[r²SCAN ΔSCF on r²SCAN+rVV10 geometries] pristine Rh(111), Si atom (bonded to 2 C and 2 Cl) of intact adsorbed SiMe2Cl2, coverage 1.01 per nm² (remark: its lab check passed, but had no case like this; at best metastable, as a reacted form is lower): Si 2p3/2 core-level binding energy relative to E_F (calibrated against one experimental peak) = 102.28 eV
[r²SCAN ΔSCF on r²SCAN+rVV10 geometries] clean Si0.5Ge0.5(100)-p(2×2) with buckled dimers, C atom (bonded to 3 H and N; one of 4 alike) of intact adsorbed SiMe2(NMe2)2, coverage 0.82 per nm² (remark: not checked against measurements; one random arrangement of the alloy; at best metastable, as a reacted form is lower): C 1s XPS chemical shift vs. C bonded to 3 H and one N in gas-phase BDMADMS = 0.81 eV, initial-state component of the C 1s chemical shift with respect to C with one N and 3 H neighbours in bis(dimethylamino)dimethylsilane vapour = 1.83 eV, final-state contribution to the C 1s binding-energy shift relative to C bonded to 3 H and N in gas-phase SiMe2(NMe2)2 = -1.02 eV
[DFT-HSE06] bixbyite indium sesquioxide (#206), N_O-Zn_In associate, charge +1, spin 1/2, on the In site with 6 O at a mean 2.19 Å, about C1 symmetry, nucleus: O with 1 N at 1.37 Å, 1 Zn at 2.15 Å and 1 In at 2.49 Å, 1.37 Å from the atom with the most spin: oxygen-17 hyperfine interaction tensor eigenvalue closest to zero = 13.0 MHz, ¹⁷O principal hyperfine coupling constant (middle by magnitude) = 16.8 MHz, principal component of A(¹⁷O) with the largest absolute value = -118 MHz, core correction A_1c to the ¹⁷O Fermi-contact hyperfine coupling = 36.4 MHz
[binary-encounter-Bethe (BEB) theory on G0W0 levels//ωB97X-D3(BJ)] gaseous SiMe3(NHSiMe3), name: hexamethyldisilazane (HMDS) (remark: not checked against measurements): electron-impact ionization rate constant (Maxwellian EEDF, T_e = 2 eV) = 6.2e-16 m³/s, electron-impact ionization rate constant (Maxwellian EEDF, T_e = 3 eV) = 5.4e-15 m³/s, electron-impact ionization rate constant (Maxwellian EEDF, T_e = 5 eV) = 3.8e-14 m³/s, electron-impact ionization rate constant (Maxwellian EEDF, T_e = 10 eV) = 2e-13 m³/s
[PBEsol on rescaled r²SCAN geometries] cubic scandium trialuminide (Al3Sc) (#221), free-standing [110] nanowire (d = 2.03 nm), 110 atoms per repeat, as Al82Sc28 (remark: this method missed its lab check on elements' work functions): work function = 4.05 eV
[r²SCAN+rVV10] bare Mo(110), band of the rock of CH3 bonded to N (the 2nd highest in wavenumber of 4 such; one mode per cell) at the reacting site before the step NMe2* → NMe* + CH3* (earlier: NMe2 is adsorbed alone), 1.1 nm² cell (remark: not checked against measurements): I_IR per cell (E ⊥ surface) = 0.0 km/mol
[DFT-r2SCAN] glassy Ga2O3, Ga atom (neighbours O at 1.85, 1.89 and 1.95 Å; H at 1.67 Å; nearest metal Ga at 2.95 Å; 1.52 Å from the defect) at an O vacancy holding one H (charge 0; as H on metal; the missing O was bonded to 3 Ga; nearest metals Ga at 1.5 Å, Ga at 1.7 Å, Ga at 2.7 Å, Ga at 2.8 Å and Ga at 3.4 Å) (remark: not checked against measurements; a learned potential made the glass; this method's Ga and In couplings were 30 to 70% too small in two measured radicals; the isotropic part lacks core polarization; this form is never the stable one in HSE06): ⁶⁹Ga Fermi-contact hyperfine constant = 31.4 MHz, smallest-magnitude principal value of the ⁶⁹Ga hyperfine tensor = 3.8 MHz, intermediate-magnitude principal component of the gallium-69 hyperfine interaction = 9.5 MHz, principal value of A(⁶⁹Ga) with the largest magnitude = 81.0 MHz
[r²SCAN molecular dynamics] F-modified Al(110) (26.7 F nm⁻² added to the bare surface), recoil ejection of F from the surface, kick along the outward normal to the F atom, which has 2 F-Al bonds to the surface and is outermost, 0.90 nm² cell at 0 K, one trajectory after a recoil of 9.202 eV: F rise (t = 5.72 fs) = 0.54 Å, F rise (t = 12.21 fs) = 1.07 Å, F rise (t = 18.61 fs) = 1.51 Å, F rise (t = 27.78 fs) = 2.04 Å, F rise (t = 38.74 fs) = 2.58 Å, F rise (t = 49.13 fs) = 3.02 Å
[DFT-HSE06] V_O near the Al2O3/GaAs(001) interface (Ga-terminated GaAs), 4.7 Å into the amorphous Al2O3 from interface 2, the lower cation-terminated (001) face of GaAs against Al2O3, at a site bonded to 4 Al (remark: one site in one model): total spin moment in charge state +2 = 0.00 μ_B, shortest Al–Al internuclear distance across the vacancy with defect charge q = +2 = 3.23 Å
[harmonic transition-state theory on RPBE//rev-vdW-DF2] elementary reaction Ti(CH3)Cl3(ads) + SiH3(ads) → Ti(CH3)Cl2(ads) + SiH3Cl(ads) on the Si/Ti-terminated (131) surface of C54-TiSi2 in the a < b < c setting (remark: the barrier may be too low, as DFT didn't follow the whole path): log10 k_fwd (s⁻¹ per site, unit coverages) at 200 °C = -3.0, log10 k_fwd (s⁻¹ per site, unit coverages) at 300 °C = -0.1, log10 k_fwd (s⁻¹ per site, unit coverages) at 400 °C = 1.9, log10 k_b (s⁻¹ per site, unit coverages) at 300 °C = -1.7
[DFT-r2SCAN] WC (P-6m2), WC-type structure, under a constant hydrostatic tension of 2 GPa, in shear on (0001) along [1-100], other stresses relaxed, stress and strain counted from the hydrostatic state: relative volume change at 15.5% shear strain = 1.8 %, relative volume change at 17.5% shear strain = 2.3 %, relative volume change at 21% shear strain = 3.4 %
[DFT-r2SCAN] cubic IrAl (#221), one Br atom captured by the Ir monovacancy, Br next to 8 Al and 5 Ir (remark: not checked against measurements; the real crystal is probably full of vacancies, unlike this ideal one; the small cell strains the interstitial, raising its energy): E_b of interstitial Br to the vacancy (no ZPE, E_b > 0 for attraction) = 5.38 eV, ZPE-corrected binding energy of interstitial bromine to the vacancy (positive for attraction) = 5.41 eV
[rev-vdW-DF2] one scandium atom incorporated on the cobalt sublattice of CoSi at 4.3 Å below the Co/Si-terminated (100) face (remark: this method missed its lab check on pure metals; the clean slab may be magnetic): substitution energy ΔE_sub (Sc source: solid Sc, Co sink: bulk ferromagnetic Co) = 2.01 eV
[DFT-r2SCAN] low-density non-crystalline InGaZnO4 (mass density 5.53 g/cm³), Ga atom (bonded to 4 O; 3.01 Å from the defect) at an O vacancy with one H 2.5 Å away (charge -1; as H on metal; the missing O was bonded to 4 In; the metals nearest to the vacant site are In at 1.9 Å, In at 2.0 Å, In at 2.5 Å, In at 2.7 Å and Ga at 3.6 Å) (remark: not checked against measurements; a learned potential made the glass; metals trap two of the electrons, and in HSE06 such forms are almost never as stable as charge +1; includes a lasting rearrangement of the glass; without the cell's charged background, about 0.2 eV higher per unit of positive charge; with the core hole its sign may differ): initial-state contribution to the Ga 1s binding energy shift from the average over Ga atoms in the defect-free film = -0.08 eV, initial-state contribution to the Ga 1s binding energy shift, referenced to the same atom with no defect present = -0.19 eV
[DFT (LDA)] wurtzite-type GaN with magnesium substituted on 16.7% and titanium on 16.7% of the cation sites, (0001) film at +2% biaxial strain, one quasi-random Ga32Mg8Ti8N48 cell (remark: the same calculation in HSE06 missed its lab check): calculated band gap (counting any defect levels) = 1.60 eV
[DFT-r2SCAN] amorphous InGaO_x (In/Ga = 2/1), O atom (bonded to 3 In; 3.15 Å from the defect) at an O vacancy (charge +2; the missing O was bonded to 3 In; nearest metals In at 2.2 Å, In at 2.3 Å, In at 2.5 Å, In at 3.4 Å and In at 3.4 Å) (remark: such values missed their lab check; a learned potential made the glass): ¹⁷O NMR quadrupolar coupling parameter C_Q = -3.20 MHz, EFG tensor asymmetry = 0.55
[r²SCAN + T-matrix and Boltzmann transport] wurtzite zinc(II) oxide, Mn_Zn defect, charge +1, 4 unpaired electrons, no free-carrier scattering, 1e20 defects/cm³, averaged over directions (remark: this method missed its lab check on dopants that give free carriers; the defect's scattering is probably a little low; leaves out scattering by the defect's spin or reorientation): lattice thermal conductivity (T = 300 K, boundary mean free path Λ_b = 20 nm) = 9.82 W/m-K, lattice thermal conductivity (T = 300 K, boundary mean free path Λ_b = 100 nm) = 17.9 W/m-K, lattice thermal conductivity (T = 300 K, boundary mean free path Λ_b = 1000 nm) = 27.3 W/m-K
[r²SCAN on HSE06 geometries] zircon-type ZrSiO4, V_O-H_i associate, charge 0, spin 1/2, about Cs symmetry, nucleus: O with 1 Si at 1.63 Å and 2 Zr at 2.09 to 2.27 Å, 5.83 Å from the atom with the most spin (remark: this charge is never the stable one; in a test radical the isotropic part was over 25% off the all-electron value): isotropic part of the ¹⁷O hyperfine tensor = -12.8 MHz, anisotropic ¹⁷O hyperfine coupling constant b (A∥ = a + 2b) = -0.80 MHz
[harmonic transition-state theory on rev-vdW-DF2] reaction Al(CH3CH(CH2)CH3)3* → Al(CH3CH(CH2)CH3)2* + CH3CH(CH2)CH3* on Al-terminated RuAl(100) precovered with 1.2 chd per nm², 1.61 nm² cell, chd: 1,3-cyclohexadiene (remark: this method missed its lab check on clean surfaces' barriers; the path may rise further; any barrier to entering the layer is left out; only an estimate, as no saddle converged; may be too fast, as any rise to the separated fragments isn't counted): common logarithm of the reaction probability per surface collision from the gas phase at 300 °C, layer blocking not included = 0.0
[RPBE on r²SCAN geometries] germanium interstitial in amorphous Ti42Si8N50, relaxed from the largest voids, mean over sites (remark: not checked against measurements; a learned potential made the glass; an estimate, as the glass settled further at some sites; the glass settled further at some sites): incorporation energy with respect to bulk Ge = 0.95 eV
[PBEsol ΔSCF on r²SCAN+rVV10 geometries] hydroxylated α-cristobalite SiO2(101) (single silanols, 4.9 OH/nm²), C atom (in a molecule with no bond to the surface; bonded to 2 H, C and S; one of 2 alike) of intact adsorbed Et2S, coverage 0.61 per nm² (remark: its lab check passed, but had no case like this): C 1s binding energy (referenced to the vacuum level of the adsorbate-free surface, calibrated to one measured line) = 290.75 eV
[ωB97M-V/SMD//B3LYP-D4] the aqueous oxidation of the Si-Ge bond of Si(OH)-Ge at a corner of a ten-atom cage cut from silicon and capped with H, as on a (111) face, with Si elsewhere (a cluster model of SiGe) by HO2⁻, 3 further explicit waters, etchant at 1 mol/L, multistep oxidation (remark: this method missed its lab check; ωB97M-V's barriers for Ge and SiGe are far above those from measured etch rates): gas-phase electronic component of the free-energy barrier at 25 °C = 23.4 kJ/mol, continuum solvation contribution to the Gibbs energy of activation at 25 °C = 9.7 kJ/mol, ZPE part of the Gibbs barrier (25 °C) = -0.1 kJ/mol, thermal enthalpy contribution to ΔG‡ at 25 °C = -3.0 kJ/mol, entropic contribution (−TΔS‡) to the Gibbs free energy of activation at 25 °C = 10.2 kJ/mol
[r²SCAN on HSE06 geometries] tetragonal strontium titanium oxide, Co_Ti defect, charge -1, spin 2, about C1 symmetry, nucleus: Ti with 6 O at 1.87 to 2.04 Å, 3.88 Å from the atom with the most spin (remark: hardly checked against measurements for such a metal; the ground state is unsure; some of the distortion may be the host's own; in a test radical the isotropic part was over 25% off the all-electron value): ⁴⁷Ti Fermi contact term a_iso = -1.90 MHz, ⁴⁷Ti anisotropic hyperfine coupling b (A∥ = a + 2b) = -0.31 MHz
[harmonic transition-state theory on RPBE//rev-vdW-DF2] reaction Ni(tmeda)Cl2* → Ni(CH3N(CH3)CH2CHN(CH3)CH3)Cl2* + H* on Al/Ni-terminated NiAl(110) precovered with 7.3 CH3 per nm², 1.64 nm² cell, tmeda: tetramethylethylenediamine (remark: may be too fast, as any rise to the separated fragments isn't counted; may be bound too weakly, as this method favours another spin; the reactant is unbound in this method, so this means little): log10(k_1/s⁻¹), forward step, T = 200 °C = -14.8, log10(k_1/s⁻¹), forward step, T = 300 °C = -9.8, log10(k_1/s⁻¹), forward step, T = 400 °C = -6.4
[BEEF-vdW on rev-vdW-DF2 geometries] pristine Pd(111), ordered monolayer of the phosphonic acid C4H11O3P (R-PO(OH)2 → RPO3H* + ½ H2, R = butyl), 4.36 molecules per nm², 2 per cell (remark: not checked against measurements; r2SCAN+rVV10's magnetism here may be an artefact): ΔE_rxn per molecule (vs uncoated surface + gas, negative if favourable) = -0.66 eV, work function of the surface without the monolayer = 5.47 eV
[HSE06 on r²SCAN+rVV10 geometries] polar orthorhombic (Pca21) ZrO2 with Zn on 6.25% of the cation sites and Mo on 6.25% of the cation sites, stress-free, one quasi-random Zr28Zn2Mo2O64 cell, lowest unconstrained path found for polarization reversal in 32 formula units (remark: the saddle is unconfirmed): calculated band gap (at the transition state) = 3.55 eV
[DD-PBE0 on r²SCAN geometries] isolated Ir atom dissolved in low-density a-SiO2, charge 0, mean over cells (remark: not checked against measurements; the glass is a bond-switching model): E_m (10 Å, from lowest-energy site) = 2.33 eV
[r²SCAN + Kubo-Greenwood on PBEsol geometries] NiSi2 (Fm-3m), randomly placed F atoms on Si sites, 12.1 per 100 lattice sites, or 18% of the Si sites, atoms at rest, averaged over directions (remark: the lattice partly rebuilt itself on relaxing; not fully relaxed): residual electrical resistivity = 209 uOhm cm, specific residual resistivity of the defects ρ_0/c = 17 μΩ cm per % of sites
[DFT-r2SCAN] magnesium-doped GaAlAs2 (P-4m2) containing 3.4×10²⁰ cm⁻³ of substitutional Mg_Al (3.12% of that sublattice), ordered alloy, periodic array of neutral dopants, at the undoped r2SCAN lattice (remark: the same calculation in HSE06 missed its lab check): relative change in the optical effective mass due to spin-orbit coupling for the undoped host at the same hole density in the rigid-band approximation = 23 %
[r²SCAN+rVV10] one Ar atom on free-standing monolayer 1H-WS2 with a vacancy of one W and three of its S neighbours (cut from the upper face), at the transition state for passing through (remark: the defect has reconstructed, with an atom moved to another site): calculated occupied–unoccupied gap at the Brillouin-zone centre (77-atom periodic sheet) = 0.71 eV
[HSE06 on r²SCAN geometries] amorphous indium gallium zinc oxide with an atomic ratio of In:Ga:Zn = 2:1:3, In atom (bonded to 5 O at 2.09 to 2.22 Å), defect-free, quenched sample 6 (remark: such values missed their lab check, which had only other elements; a learned potential made the glass; the sign means little, as η is near 1): nuclear quadrupole interaction constant C_Q(¹¹⁵In) = 234 MHz
[DFT-HSE06] monoclinic hafnium dioxide (#14), N_O-N_O associate, on the O site with 3 Hf neighbours at a mean 2.08 Å and the O site with 3 Hf neighbours at a mean 2.08 Å, net spin 1 μB at charge +3 and 2 μB at charge +2, in a metastable form at charge +2 (remark: it has rearranged away from the named sites; the host also self-traps holes; such barriers missed their lab check, and real ones can be far lower): classical hole-capture energy barrier from the crossing of the configuration-coordinate curves, initial charge +2 = 0.14 eV, hole capture barrier from Marcus theory (initial charge state +2) = 0.13 eV